Simulation summary

amorphous InGaZnO4 with a low mass density of 5.53 g cm⁻³, O atom (bonded to 2 In and 2 Zn at 1.95 to 2.21 Å), quenched structure 6, no defects; r2SCAN with semicore states (remark: such values missed their lab check; a learned potential made the glass); ¹⁷O quadrupole coupling constant (C_Q) 1.73 MHz